| Compound | System | Functional | Remark | Result |
|---|---|---|---|---|
| AlH$_{2}$Cl* ⟶ AlHCl* + H* at the Al-terminated (110) facet of γ-phase TiAl | - | r²SCAN+rVV10//rev-vdW-DF2 | this method puts whole depositions too far uphill; a bond is so stretched that an adsorbate may be little more than its pieces; the slab's lower magnetic state isn't used | reaction energy at infinite separation of the adsorbed species -0.32 eV |
| reaction Ti(CH3CH(CH3)OH)(CH3CH(CH3)O)(NH)* → Ti(CH3CH(CH3)O)(NH)* + CH3CH(CH3)OH* on N/Ti-terminated TiN(100) | - | RPBE//rev-vdW-DF2 | this method puts whole depositions too far uphill | reaction energy at infinite separation of the adsorbed species 0.19 eV |
| β-Si$_{3}$N$_{4}$(0001) (NH$_{2}$: 6.0 nm⁻², NH: 6.0 nm⁻²) | etch step (*N)2(*NH)SiBr + HF(g) → (*N)2SiBrF···*NH2 (HF adding across the Si-N back bond (to *NH)), 1.50 nm² surface cell | HSE06-D3(BJ)//r²SCAN+rVV10 with a CCSD(T) cluster correction | not checked against measurements; other bonds change too; the product isn't quite the equation's | E$_{rxn}$ (product minus isolated reactants) -0.74 eV |
| hydrogenated amorphous silicon carbide (SiC:H) with 42% H (modelled as Si40C44H60) | reaction Si-H + HCl → Si-Cl + H2 of one molecule with one Si-H bond, at one 1.49 Å bond picked for a low transition state, with the attacked Si bonded to 1 H and 3 C, and the leaving H to 1 Si | r²SCAN+rVV10 | this method missed its lab check on reaction energies; the glass is a bond-switching model | E(reacted glass) + E(gas-phase by-product) − E(pristine glass) − E(gas-phase reactant) -0.87 eV |
| amorphous HfO$_{2}$ surface with an OH density of 6.7 nm⁻² | reaction O-H* + Hf(NMe2)4 → O-Hf(NMe2)3* + HNMe2 (Hf(NMe2)4 = tetrakis(dimethylamido)hafnium) at a full inhibitor layer of trimethoxy(phenyl)silane (bound by SiPh(OMe)3 + H* → SiC8H11O2* + CH4O; 2.5 per nm²), less one molecule per cell,, 1.19 nm² supercell | ωB97M-V//r²SCAN+rVV10 | not checked against measurements; a surface atom is drawn up, over an unknown barrier; one patch of a glass that a learned potential made; the reference layer relaxed to a lower form | ΔE$_{rxn}$ (separated reactants → adsorbed products) -1.15 eV; reaction energy from the separated reactants to the separated products -0.84 eV |
| amorphous Al$_{2}$O$_{3}$ surface with an OH density of 7.2 nm⁻² | reaction GaCl3 → GaCl2* + Cl*, 1.11 nm² supercell | optB88-vdW//r²SCAN+rVV10 | not checked against measurements; one patch of a glass that a learned potential made; other bonds change too; the slab has a lower form | ΔE$_{rxn}$ (separated reactants → adsorbed products) -1.71 eV |
| cyclo[C(CHC)CHCHCHCHCH](ads) + O(ads) → cyclo[C(CHC)CHCCHCHCH](ads) + OH(ads) on Ru(0001) | - | rev-vdW-DF2 | not checked against measurements | reaction energy at infinite separation of the adsorbed species 1.03 eV |
| dissociation of adsorbed HCHO to adsorbed CH$_{2}$ and O on Sc/Si-terminated ScSi(010) (unit cell with c < a < b) | - | r²SCAN+rVV10//rev-vdW-DF2 | not checked against measurements; the program warned about an electronic state | reaction energy at infinite separation of the adsorbed species -0.65 eV |
| Ir(111) with its terrace covered by 8.8 O per nm² | etch step *IrO + *O → IrO2(g) (the Ir is an adatom, and takes O from the terrace), 1.02 nm² surface cell | rev-vdW-DF2//r²SCAN+rVV10 | not checked against measurements; a structure isn't fully relaxed | energy change of the surface reaction up to the adsorbed products, without desorption -1.02 eV |
| C-H bond scission in adsorbed CH to give C* + H* on Al/Ir-terminated IrAl(110) | - | RPBE//rev-vdW-DF2 | not checked against measurements | reaction energy at infinite separation of the adsorbed species 0.60 eV |
| amorphous Si$_{2}$N$_{2}$O network | reaction Si-N + H2O → Si-OH + H-N of one molecule with one Si-N bond, bond selected as typical, Si–N distance 1.75 Å, first shell of 4 N for the attacked Si and 3 Si for the leaving N, Si–N–Si angles involving the bond 109°, 121° | rev-vdW-DF2 on r²SCAN+rVV10 geometries | the same calculation in r2SCAN+rVV10 missed its lab check on reaction energies; a learned potential made the glass; the attacked bond doesn't fully break | energy of the product minus that of the free molecule plus the empty glass 1.27 eV |
| Si$_{0.5}$Ge$_{0.5}$(100)-(2×1) with one Cl per dimer atom | etch step (*Si)2GeCl2 → the surface without it + GeCl2(g) (GeCl2 leaving; once the site has reacted with 1 Cl2), one Ge at the site coordinated before the step to Cl at 2.14 and 2.24 Å and Si at 2.37 and 2.46 Å, 1.22 nm² simulation cell | RPBE//r²SCAN+rVV10 | r2SCAN+rVV10 missed its lab check on desorption; includes the strain of a crowded layer; one random arrangement of the alloy | reaction energy to the separated products -0.92 eV; reaction energy of the product desorption step -0.31 eV |